## B1 MgO, defect pair of aluminum on the magnesium site and boron on the magnesium site (Al_Mg–B_Mg)
PBE0 results
remark: Al_Mg–B_Mg(-1) has rearranged away from the named sites; Al_Mg–B_Mg can rearrange into a lower defect
metastable (0/−) CTL above the VBM: 6.12 eV
metastable (−/2−) CTL above the VBM: 6.74 eV

## cubic BAs, carbon on the arsenic site (C_As)
hybrid DFT (HSE06) results
remark: shallow levels aren't counted
only stable defect charge: -1 e

## C₃₄H₁₈O₂₀Sr₅ (No. 2), neutral oxygen vacancy (V_O), site 2i at 0.27 0.04 0.85, O-rich
r²SCAN+rVV10 results
formation energy E_f: 5.01 eV

## Ca₅Rh₂ (No. 15), (100) surface plane, terminated by Ca over Rh
DFT (r2SCAN) results
work function: 2.68 eV

## RhSF (P3m1), P on S's site
r²SCAN+rVV10 with HSE06 band edges results
(+/0) CTL above the VBM: 0.36 eV
(+/0) CTL below the CBM: 1.68 eV
(0/−) CTL above the VBM: 1.07 eV
(0/−) CTL below the CBM: 0.98 eV

## HfSnS₄ (No. 10)
r²SCAN+rVV10 results
electron affinity of the monolayer: 6.23 eV
monolayer thickness excluding van der Waals radii: 2.91 Å
monolayer strain on release from the crystal: 0.0 %
repeat distance per layer in the bulk: 5.93 Å
nearest atom-pair distance across the interlayer gap: 3.67 Å

## marcasite-type CoAs₂, (001) surface plane, terminated by half a plane of CoAs₂ over CoAs₂
DFT (r2SCAN) results
surface energy: 1.35 J m⁻²

## LaCo4B4 (P42/n), (100) surface, ending in half a plane of La over Co
DFT (r2SCAN) results
surface energy: 1.77 J m⁻²